La3Pd4Ga7 (C2/m), (001) surface by r²SCAN+rVV10 => surface energy 1.2 J/m^2
BaSnO2 (C2/c), (10-1) facet by r2SCAN (remark: perhaps lowered by a distortion) => surface energy 0.3 J/m^2